r²SCAN predicts that Ti3Co4Cu [#166] has a K0 of 167 GPa.
r²SCAN+rVV10 gives CuPtS4 [C2/c] a K0 of 30 GPa.
r²SCAN+rVV10 predicts that MgBeTe2 [#122] has a K0 of 48 GPa.
r²SCAN gives Co2RuZnN [#123] a K0 of 224 GPa.
r²SCAN predicts that SrMg2Ge2 [#139] has a K0 of 51 GPa.
r²SCAN gives V2Rh9Pt [#123] a K0 of 276 GPa.
r²SCAN predicts that Sr2TiRuO6 [#225] has a K0 of 193 GPa.
r²SCAN predicts that PrCo2Ge2 [I4/mmm] has a K0 of 111 GPa.
r²SCAN predicts that LiInRh4O8 [#216] has a K0 of 165 GPa.
r²SCAN predicts that Ca3YAs3 [#198] has a K0 of 55 GPa.
r²SCAN gives Ba2MgAl3Sn4 [#115] a K0 of 46 GPa.
r²SCAN predicts that Sc8Ge3SbTe4 [#166] has a K0 of 71 GPa.
r²SCAN+rVV10 gives BaAl2As2 [#14] a K0 of 45 GPa.
r²SCAN gives Nb3WMo4 [#123] a K0 of 242 GPa.
r²SCAN predicts that ErNiGa4 [#63] has a K0 of 102 GPa.
r²SCAN+rVV10 predicts that TlGdTe2 [#166] has a K0 of 35 GPa.